Compound & Symmetry & Method & Result \\
\hline
Sc2MgZn16 & R3m & r2SCAN meta-GGA & zz component of the Mg electric-field-gradient tensor in its principal axis system -0.42 ×10²¹ V/m²; EFG asymmetry parameter η at the Mg site 0.00; magnitude of the Mg quadrupole coupling constant 2.03 MHz; highest Mg NQR frequency 0.609 MHz \\
MnK$_{2}$Br$_{6}$ & P2$_{1}$/c, No. 14 & r2SCAN+U+rVV10 & zz component of the K electric-field-gradient tensor in its principal axis system 0.78 ×10²¹ V/m²; EFG asymmetry parameter η at the K site 0.20; magnitude of the K quadrupole coupling constant 1.14 MHz; highest K NQR frequency 0.572 MHz; zz component of the Mn electric-field-gradient tensor in its principal axis system 0.23 ×10²¹ V/m²; EFG asymmetry parameter η at the Mn site 0.10 \\
C6H9ClINO & P21/c & r2SCAN+rVV10 & zz component of the O electric-field-gradient tensor in its principal axis system -14.0 ×10²¹ V/m²; EFG asymmetry parameter η at the O site 0.76; magnitude of the O quadrupole coupling constant 8.68 MHz; highest O NQR frequency 2.39 MHz; zz component of the N electric-field-gradient tensor in its principal axis system 2.81 ×10²¹ V/m²; EFG asymmetry parameter η at the N site 0.64 \\
Pd2AlSn & P4/mmm & r2SCAN meta-GGA & zz component of the Pd electric-field-gradient tensor in its principal axis system -0.88 ×10²¹ V/m²; EFG asymmetry parameter η at the Pd site 0.00; magnitude of the Pd quadrupole coupling constant 14.1 MHz; highest Pd NQR frequency 4.23 MHz; zz component of the Al electric-field-gradient tensor in its principal axis system 1.39 ×10²¹ V/m²; EFG asymmetry parameter η at the Al site 0.00 \\
Ga$_{2}$Pt$_{3}$Mg & P6/mmm, No. 191 & r2SCAN meta-GGA & zz component of the Mg electric-field-gradient tensor in its principal axis system 4.13 ×10²¹ V/m²; EFG asymmetry parameter η at the Mg site 0.00; magnitude of the Mg quadrupole coupling constant 19.9 MHz; highest Mg NQR frequency 5.96 MHz; zz component of the Ga electric-field-gradient tensor in its principal axis system -9.94 ×10²¹ V/m²; EFG asymmetry parameter η at the Ga site 0.00 \\
Al$_{4}$Au$_{3}$CuLa$_{2}$ & P-4m2, No. 115 & r2SCAN meta-GGA & zz component of the La electric-field-gradient tensor in its principal axis system 6.54 ×10²¹ V/m²; EFG asymmetry parameter η at the La site 0.08; magnitude of the La quadrupole coupling constant 32.6 MHz; highest La NQR frequency 6.98 MHz; zz component of the Cu electric-field-gradient tensor in its principal axis system -1.17 ×10²¹ V/m²; EFG asymmetry parameter η at the Cu site 0.00 \\
Rh$_{4}$CaSb$_{12}$ & Im-3, No. 204 & r2SCAN meta-GGA & zz component of the Ca electric-field-gradient tensor in its principal axis system 0.00 ×10²¹ V/m²; zz component of the Rh electric-field-gradient tensor in its principal axis system -0.96 ×10²¹ V/m²; EFG asymmetry parameter η at the Rh site 0.00; zz component of the Sb electric-field-gradient tensor in its principal axis system -13.8 ×10²¹ V/m²; EFG asymmetry parameter η at the Sb site 0.41; magnitude of the Sb quadrupole coupling constant 182 MHz \\
CaScMo2O8 & I-4 & r2SCAN+U & zz component of the Ca electric-field-gradient tensor in its principal axis system -0.94 ×10²¹ V/m²; EFG asymmetry parameter η at the Ca site 0.00; magnitude of the Ca quadrupole coupling constant 0.923 MHz; highest Ca NQR frequency 0.198 MHz; zz component of the Sc electric-field-gradient tensor in its principal axis system 2.51 ×10²¹ V/m²; EFG asymmetry parameter η at the Sc site 0.00 \\